When a C_O-Va_O pair in o-hafnium oxide [Pca21, No. 29] (charge +3, spin 1/2, on the O site with 3 Hf at a mean 2.10 Å and the O site with 4 Hf at a mean 2.18 Å, about C1 symmetry, nucleus: O with 4 Hf at 2.12 to 2.32 Å, 2.77 Å from the atom with the most spin) is calculated with HSE06 (remark: the electron may be partly the host's own), the ¹⁷O isotropic hyperfine coupling constant is -14.3 MHz, the anisotropic ¹⁷O hyperfine coupling constant b (A∥ = a + 2b) is -4.86 MHz, the ¹⁷O nuclear quadrupole coupling e²Qq/h is 0.89 MHz, the η is 0.26, the site spin magnetisation (Voronoi-cell integration) is 0.035 electrons and the s-orbital spin population in the atom's PAW sphere is 0.002 electrons.
When a Ge_Zr-Va_O pair in monoclinic zirconia [P21/c, No. 14] (charge +1, spin 1/2, on the O site with 3 Zr at a mean 2.09 Å, about C1 symmetry, nucleus: O with 1 Ge at 1.82 Å and 2 Zr at 2.07 to 2.18 Å, 1.82 Å from the atom with the most spin) is calculated with DD-PBE0 on HSE06 geometries (remark: this charge is never the stable one), the ¹⁷O isotropic hyperfine coupling constant is -42.5 MHz, the anisotropic ¹⁷O hyperfine coupling constant b (A∥ = a + 2b) is -12.1 MHz, the ¹⁷O nuclear quadrupole coupling e²Qq/h is -3.84 MHz and the site spin magnetisation (Voronoi-cell integration) is 0.075 electrons.
We ran HSE06 on the point defect Co_Hf in HfZrO4 (HZO) [Pc, No. 7] (polar orthorhombic phase, Hf and Zr in alternate (001) planes, charge 0, spin 5/2, about C1 symmetry, nucleus: O with 1 Hf at 2.02 Å, 1 Co at 2.09 Å and 1 Zr at 2.12 Å, 2.09 Å from the atom with the most spin) (remark: a lower, rearranged state exists) and found that its ¹⁷O isotropic hyperfine coupling constant is -12.2 MHz, its anisotropic ¹⁷O hyperfine coupling constant b (A∥ = a + 2b) is -3.59 MHz, its ¹⁷O nuclear quadrupole coupling e²Qq/h is -2.33 MHz, its η is 0.81, its site spin magnetisation (Voronoi-cell integration) is 0.134 electrons and its s-orbital spin population in the atom's PAW sphere is 0.008 electrons.
We ran r²SCAN on HSE06 geometries on the point defect Mg_Al in α-alumina [R-3c, No. 167] (charge +1, spin 1, about C1 symmetry, nucleus: O with 4 Al at 1.88 to 2.04 Å, 7.21 Å from the atom with the most spin) (remark: in a test radical the isotropic part was over 25% off the all-electron value) and found that its ¹⁷O isotropic hyperfine coupling constant is -14.9 MHz and its anisotropic ¹⁷O hyperfine coupling constant b (A∥ = a + 2b) is -16.1 MHz.
When the point defect Ti_Y in cubic yttrium oxide [Ia-3, No. 206] (charge +2, spin 1/2, on the Y site with 6 O at a mean 2.28 Å, about C1 symmetry, nucleus: O with 3 Y at 2.25 to 2.36 Å, with the most spin) is calculated with r²SCAN on HSE06 geometries (remark: in a test radical the isotropic part was over 25% off the all-electron value), the ¹⁷O isotropic hyperfine coupling constant is -83.4 MHz and the anisotropic ¹⁷O hyperfine coupling constant b (A∥ = a + 2b) is -108 MHz.